DFT results

When a sheet of 3R-MoSe2 (R3m) (3 layers) is calculated with revTPSS (remark: doubtful), the ionization potential is 4.91 eV.